Q: What does HSE06 on r2SCAN+rVV10 geometries give for a 4-layer stack of GaSe in AbbA BccB AbbA BaaB stacking (sites lettered from the bottom, anions in capitals) (remark: not checked against measurements)?
A: The wavefunction weight on layer 1 from the bottom at the conduction band edge E<sub>c</sub> is 19 %, the wavefunction weight on layer 2 from the bottom at the conduction band edge E<sub>c</sub> is 31 %, the wavefunction weight on layer 3 from the bottom at the conduction band edge E<sub>c</sub> is 31 % and the wavefunction weight on layer 4 from the bottom at the conduction band edge E<sub>c</sub> is 19 %.